Simulation summary

r²SCAN+rVV10 run on scheelite-type ZrGeO4 (001) finished: surface energy γ = 1.39 J m⁻²
r²SCAN+rVV10 run on Nb6Pd7Al16 [Fm-3m], (331) surface finished: surface energy γ = 1.85 J m⁻²
r²SCAN+rVV10 run on ordered Mg0.75Zn0.25Se (100) [Pmn21] finished: surface energy γ = 0.57 J m⁻²
DFT-r2SCAN run on GaInMg3O6 (11-26) [R3m] finished: surface energy γ = 1.54 J m⁻²
r²SCAN+rVV10 run on PtICl (1-11) [P-1] finished: surface energy γ = 0.18 J m⁻²
DFT-r2SCAN run on Fe2TmB2 (105) [I4/mmm] finished: surface energy γ = 2.46 J m⁻²
DFT-r2SCAN run on AgPd4 (0001) [R-3m] finished: surface energy γ = 1.30 J m⁻²
DFT-r2SCAN run on GaK3S3 (10-2) [P21/c] finished: surface energy γ = 0.30 J m⁻²
DFT-r2SCAN run on FeScGe (10-10) [P-62m] finished: surface energy γ = 1.73 J m⁻²
DFT-r2SCAN run on MoHf5Sr24O36 (01-1) [P-3] (remark: may be polar) finished: surface energy γ = 1.05 J m⁻²
DFT-r2SCAN run on ceria (CeO2) [Fm-3m], (110) surface finished: surface energy γ = 1.09 J m⁻² [experiment: CeO2 (Fm-3m): mean surface energy = 1.16 J/m² (surface enthalpy, anhydrous surface, averaged over facets, calorimetry on nanoparticles)]
DFT-r2SCAN run on Hf7RhO16 (010) [P1] finished: surface energy γ = 1.29 J m⁻²
DFT-r2SCAN run on InSbSe (0001) [P-3m1] finished: surface energy γ = 0.04 J m⁻²
r²SCAN+rVV10 run on CsI5 [Cmcm], (100) surface finished: surface energy γ = 0.12 J m⁻²
DFT-r2SCAN run on Rb3BAs2 (010) [C2/c] finished: surface energy γ = 0.22 J m⁻²
r²SCAN+rVV10 run on ordered Mg0.4Cd0.6Se (170) [Cmc21] finished: surface energy γ = 0.51 J m⁻²
r²SCAN+rVV10 run on Cu2SiTe2Se [Imm2], (101) surface finished: surface energy γ = 0.46 J m⁻²
DFT-r2SCAN run on delta-Pd2Al3 [P-3m1], (10-10) surface finished: surface energy γ = 1.57 J m⁻²
r²SCAN+rVV10 run on TmNaTe2 (0001) [R-3m] finished: surface energy γ = 0.49 J m⁻²
r²SCAN+rVV10 run on IrTaSi (012) [Pnma] finished: surface energy γ = 2.99 J m⁻²
r²SCAN+D4 run on ordered GeSe0.875S0.125 (-112) [P-1] finished: surface energy γ = 0.31 J m⁻²
DFT-r2SCAN run on MgPbO3 (0001) [R3c] (remark: may be polar) finished: surface energy γ = 1.52 J m⁻²
DFT-r2SCAN run on PbLi2O3 (001) [C2/c] finished: surface energy γ = 0.61 J m⁻²
r²SCAN+rVV10 run on ordered BeSn0.5Ge0.5P2 (102) [I-4] finished: surface energy γ = 1.23 J m⁻²